With vdW-DF3-opt2, we obtain for ordered NaIn0.5Al0.5S2 (No. 82) a computed E_g (direct) of 2.493 eV.